First-principles data

Sc3In2GaN6 [C2/m] | optB88-vdW (remark: doubtful: it includes the strain energy of another functional's geometry) | energy of mixing ΔE_mix (reference states: ScInN₂ and ScGaN₂, both in space group R3̄m): 19.48 meV per atom